{"formula": "insertion reaction B(CH₃)₃ + SiH₂ → CH₃B(CH₃)SiH₂CH₃ in the gas phase", "xc": "ωB97X-D3(BJ)", "net atomic charge of B in the product from Hirshfeld population analysis [e]": 0.11, "net atomic charge of Si in the product from Hirshfeld population analysis [e]": 0.23}